Computed values

crystal, symmetry, case, expt., method, remark, theoretical E_gap [eV]
magnesium cyanamide (MgCN2), #12, -, -, PBE0, -, 5.82
CdO, F-43m, at 3 GPa, CdO (Fm-3m) at ambient pressure: optical gap = 2.3 eV, AK13, -, 0.98
SrPbTeO6, P312, +1.5% shear strain between [0001] and [11-20], -, hybrid DFT (HSE06), -, 3.36
Ir2Cu2Ni, R-3m, -, -, DFT (r2SCAN), -, 0.00
Ga5N2As3, R3m, at 9 GPa, -, hybrid DFT (HSE06), -, 0.00
Ba2Nb2O7, #12, external pressure of 8 GPa, -, hybrid DFT (HSE06), -, 5.07
Si2CGe, #186, "(0001) in-plane biaxial strain of -2.25%, no out-of-plane cell relaxation", -, r²SCAN+D3(BJ), -, 0.00
GaSc3Se3Te3, Pm, -, -, rVV10, -, 0.16
scandium monoselenide (ScSe), #187, -, -, HSE12+SOC, -, 0.00
Ga2Se2S, #8, -, -, Hartree-Fock, -, 7.60
Ca6PtAg, #38, +0.75% strain applied along the [010] axis, -, HSE12+SOC, -, 0.00
BeAlB, #216, -, -, HISS, doubtful, 0.38
YHf2B6, #191, -, -, hybrid DFT (HSE06), -, 0.00
Sr4SbTe2Cl, I4/mmm, "+2.4% biaxial strain in the (100) plane, other dimensions held", -, DFT (r2SCAN), -, 1.60
Si7C, P-4m2, at 5 GPa, -, PBEsol+D3(BJ), -, 0.00
Li7TaO6, #146, -1.2% isotropic strain within the (0001) plane, -, hybrid DFT (HSE06), -, 5.69
Ba2CaSnSe3S, #6, -, -, optB88-vdW, -, 1.79
In4NPAs2, #111, -, -, mBEEF, -, 0.00
Fe2PdAl3, P-3m1, -, -, DFT (r2SCAN), -, 0.00
Lu2NbBiO8, #5, -, -, r²SCAN+rVV10, -, 1.96
HfZrTi2N4, #25, -, -, HSE12+SOC, -, 0.00
alpha-lithium oxide, -, -1.5% isotropic strain within the (110) plane, unstrained Li2O (Fm-3m): band gap = 8.0 eV (single crystal), DD-r²SCANH, -, 8.58
WNb4, #2, -, -, WC, -, 0.00
CsCuSe, #63, -2.4% strain applied along the [100] axis, -, DFT (PBEsol), -, 1.47